Calculated properties

MgO, Ga at the Mg position, substitution level 1/16 by LDA → ΔE_sub 4.85 eV
NbV2Ru6Zn3 in Immm by r2SCAN → mean separation ⟨d⟩ between vanadium and its 8 closest neighbors 2.585 Å
Hf3NbS8 in P-3m1 by SOGGA → density of electronic states g(E) within roughly 0.4 eV on either side of the Fermi level 0.233 states/eV per atom
V8Mo in I4/mmm, (101) surface, 5.6 Å film by N12 → density of electronic states g(E) within roughly 0.2 eV on either side of the Fermi level 1.549 states/eV per atom
Mg2YCu9 in C2/m by HSE06 → density of electronic states g(E) within roughly 0.4 eV on either side of the Fermi level 0.330 states/eV per atom
FeSi in Pm-3m, Ni at the Fe position, substitution level 1/16 by r2SCAN → ΔE_sub 0.51 eV
Hg2Ge2P3As in C2 by r2SCAN → V/N 23.2 A^3/atom
(10-11) Ag4Sn2Se5 surface in R-3m, 7.2 Å thick film by PBEsol → density of electronic states g(E) within roughly 0.2 eV on either side of the Fermi level 0.529 states/eV per atom
(110) TaCuZn2 surface in P4mm, 4.0 Å thick film by mBEEF → electron work function 4.14 eV
HgTlF6 in P-1, 2D sheet, layer count 1 by SOGGA (remark: doubtful: it includes the strain energy of another functional's geometry) → heat of formation -1.35 eV atom⁻¹
Ca2RhPt3 in R-3m, neutral Ca-site vacancy, 24 atoms/cell by rev-vdW-DF2 → density of electronic states g(E) within roughly 0.4 eV on either side of the Fermi level 0.521 states/eV per atom
LaYS2 in R-3m, neutral La vacancy, 28-atom cell by r2SCAN → density of electronic states g(E) within roughly 0.4 eV on either side of the Fermi level 0.418 states/eV per atom
Sn5Se6 in C2/m by HSE06 → density of electronic states g(E) within roughly 0.4 eV on either side of the Fermi level 0.340 states/eV per atom, polycrystalline shear modulus in the Voigt-Reuss-Hill approximation 18.57 GPa, Hill-averaged Young's modulus 47.27 GPa, Hill-averaged Poisson ratio 0.273
BaOsBiO6 in P312, neutral Bi interstitial, 27-atom cell, from the pure elements by SevenNet-0 (machine-learned potential) → defect formation enthalpy ΔHf 0.33 eV
BeCd4Te5 in I-4, Au substituting for Cd, 1 in 12 by r2SCAN → ΔE_sub 1.73 eV
(010) Ru5Rh surface in Cm, 4.0 Å thick film by HSE06 → theoretical E_gap 0.00 eV
Mg2FeCo3 in R-3m by HSE06 → density of electronic states g(E) within roughly 0.4 eV on either side of the Fermi level 0.265 states/eV per atom, near-EF spin polarization -2.70 %, largest on-site spin moment 3.292 Bohr magnetons
Sc3Bi2Se in C2/m, neutral Bi-site vacancy (site 3 of 3), 36 atoms/cell by GAM → density of electronic states g(E) within roughly 0.4 eV on either side of the Fermi level 0.520 states/eV per atom
(010) HfTiNi2 surface in P2_1/m, 7.9 Å thick film by PBEsol → electron work function 4.21 eV
Te in Pm-3m, substitutional Sb, substitution level 1/64 by PET-OMAD-S (machine-learned potential) → ΔE_sub -0.10 eV
(11-20) Y3PS2 surface in P-3m1, 7.8 Å thick film by BEEF-vdW → density of electronic states g(E) within roughly 0.2 eV on either side of the Fermi level 0.548 states/eV per atom
Mg3Pd2AuGa3 in P-62m, Mn at the Mg position, substitution level 1/9 by PBEsol → density of electronic states g(E) within roughly 0.4 eV on either side of the Fermi level 0.340 states/eV per atom, near-EF spin polarization -3.92 %, cell spin magnetic moment 4.064 Bohr magnetons, largest on-site spin moment 3.823 Bohr magnetons
NbVO5 in C2/m, Mo at the Nb position, substitution level 1/6 by PBEsol → cell spin magnetic moment 0.999 Bohr magnetons, largest on-site spin moment 0.546 Bohr magnetons
Y5ZrN6 in C2/m, (010) surface, 15.3 Å film by r2SCAN → electron work function 2.51 eV
(001) L-Mg2NF surface, 10.0 Å thick film by r2SCAN → average distance from each atom to its closest neighbor 2.100 Å, distance between the top and bottom atomic planes of the slab 8.051 Å, shortest interatomic distance d_min 2.083 Å
YAsO in Cm, Cl at the O position, substitution level 1/10 by r2SCAN (remark: doubtful: it includes the strain energy of another functional's geometry) → ΔE_sub 4.14 eV
(110) ZrRhAs surface in F-43m, 10.7 Å thick film by HSE06 → EA 3.54 eV
HfZr2TiO8 in Imm2, (100) surface, 10.1 Å film by r2SCAN (remark: doubtful: a label or description may not fit the structure that was computed) → ionization energy 7.11 eV
(001) TiPdSi surface in Pnma, 11.0 Å thick film by r2SCAN+D3(BJ) → surface energy per unit area 2.83 J m⁻²
AuInTe2 in Pbcn, neutral Au-site vacancy, 32 atoms/cell by HSE06+D3(BJ) → theoretical maximum gap around the Fermi energy 1.013 eV, theoretical HOMO-LUMO gap 0.000 eV
InGa3Al2P6 in C2 by WC (remark: doubtful: it includes the strain energy of another functional's geometry) → heat of formation -0.42 eV atom⁻¹
HfSnS4 in Pmc2_1 by r2SCAN+D3(BJ) → directional harmonic mean hole mass ⟨1/mh*⟩⁻¹ 0.806 m₀